First-principles data

Formula; Case; Functional; Remark; Partial charge of the attacked strontium from Bader analysis [e]; Leaving O Bader charge [e]; Atoms-in-molecules (AIM) net charge of the molecule's oxygen [e]; Bader effective charge of the H atom that undergoes transfer [e]
amorphous phase of SrTiO3; reaction Sr-O + H2O → Sr-OH + H-O of one molecule with one Sr-O bond, at one 2.59 Å bond picked as typical, with the attacked Sr bonded to 7 O, and the leaving O to 1 Ti and 3 Sr at angles of 89°, 97° and 110° to the bond, at the transition state; r2SCAN+rVV10; "a learned potential made the glass; other bonds change too; the attacked bond doesn't fully break"; 1.62; -1.32; -1.31; 0.62